Calculated properties

formula, space group, case, theory, remark, defect formation energy [eV]
ordered Cd₀.₇₅Hg₀.₂₅Se₀.₅Te₀.₅, P3m1, "neutral V_Te (next to 1 Cd and 3 Hg), supercell size: 32 atoms, reference: pure elements", LDA, doubtful: it includes the strain energy of another functional's geometry, 2.34